Calculated properties

* wurtzite indium mononitride, substitutional silicon on the indium site, charge +1, no free-carrier scattering, 1e20 defects/cm³, averaged over directions: HSE06 (partly with r²SCAN force constants) + T-matrix and Boltzmann transport (remark: the same calculation in r2SCAN missed its lab check on dopants that give free carriers; the defect's scattering is probably a little low) suppression of the phonon thermal conductivity at 300 K 50 %, added lattice thermal resistivity Δ(1/κL) at 300 K 7.4 m K/kW
* zinc-blende AlAs [F-43m], Ta on Al's site, charge +2, no free-carrier scattering, 1e20 defects/cm³: r²SCAN + T-matrix and Boltzmann transport (remark: this method missed its lab check on dopants that give free carriers; the defect's scattering is probably a little low) suppression of the phonon thermal conductivity at 300 K 74 %, added lattice thermal resistivity Δ(1/κL) at 300 K 29 m K/kW
* diamond-cubic germanium, sulfur substitutional, charge +2, no free-carrier scattering, 1e20 defects/cm³: HSE06 (partly with r²SCAN force constants) + T-matrix and Boltzmann transport (remark: the same calculation in r2SCAN missed its lab check on dopants that give free carriers; from a small supercell, whose images affect the defect strongly) suppression of the phonon thermal conductivity at 300 K 24 %, added lattice thermal resistivity Δ(1/κL) at 300 K 4.7 m K/kW
* corundum-type gallium sesquioxide, substitutional copper on the gallium site, neutral, 2 unpaired electrons, 1e20 defects/cm³, averaged over directions: HSE06 (partly with r²SCAN force constants) + T-matrix and Boltzmann transport (remark: the same calculation in r2SCAN missed its lab check; leaves out scattering by the defect's spin or reorientation) suppression of the phonon thermal conductivity at 300 K 1.4 %, added lattice thermal resistivity Δ(1/κL) at 300 K 0.94 m K/kW
* hexagonal gallium mononitride, interstitial boron atom, charge +1, no free-carrier scattering, 1e20 defects/cm³, averaged over directions: r²SCAN + T-matrix and Boltzmann transport (remark: this method missed its lab check on dopants that give free carriers; the defect's scattering is probably a little low) suppression of the phonon thermal conductivity at 300 K 49 %, added lattice thermal resistivity Δ(1/κL) at 300 K 4.0 m K/kW